formula	space group	system	theory	remark	result
w-aluminum nitride	-	Be_Al-Be_Al complex, charge -1, spin 1/2, about Cs symmetry, nucleus: N with 1 Be at 1.84 Å and 3 Al at 1.86 Å, 2.75 Å from the atom with the most spin	DD-PBE0 on HSE06 geometries	-	¹⁴N isotropic hyperfine coupling constant 10.2 MHz; ¹⁴N dipolar HFCC A_dip (A∥ = A_iso + 2A_dip) 3.69 MHz; ¹⁴N NQCC 0.45 MHz; spin density integrated over the atom's Voronoi cell 0.068 electrons
boron nitride	F-43m, no. 216	B_N center, charge +1, spin 1/2, about Cs symmetry, nucleus: N with 4 B at 1.52 to 1.58 Å, 2.64 Å from the atom with the most spin, mean of 2 alike	DD-PBE0 on HSE06 geometries	the ground state is unsure	¹⁴N isotropic hyperfine coupling constant 3.76 MHz; ¹⁴N dipolar HFCC A_dip (A∥ = A_iso + 2A_dip) 2.58 MHz; spin density integrated over the atom's Voronoi cell 0.036 electrons